Task: estimate the PBEsol result for the gadolinium gallium oxide GdGaO3 (No. 12).
Answer: bulk modulus 144 GPa

Task: estimate the PBEsol result for ordered In0.2Ga0.8P0.2Sb0.8 (No. 160) (ε_biax = +3% in the (10-10) plane, all other strains zero).
Answer: D(E) averaged from about 0.2 eV below to about 0.2 eV above EF 0.083 states/eV per atom, strain energy 17.95 meV/atom and average in-plane stress (tensile positive) 3.271 GPa